When α-quartz SiO2 [P3221] is calculated with non-SCC DFTB (tight binding), the structural energy difference relative to the I-42d form is -1.14 meV per atom.